Simulation summary

Crystal & System & Functional & Si-C distance (breaking bond) [Å] & Si-C Mayer bond order (breaking bond) & H-Cl distance (breaking bond) [Å] & H-Cl Mayer bond order (breaking bond) & Si-Cl distance (forming bond) [Å] & Si-Cl Mayer bond order (forming bond) \\
\hline
Si(CH$_{3}$)$_{4}$ + HCl → SiCl(CH$_{3}$)$_{3}$ + CH$_{4}$ protolysis transition state in the gas phase & on the singlet surface & ωB97X-D3(BJ) & 2.21 & 0.52 & 1.84 & 0.30 & 2.80 & 0.33 \\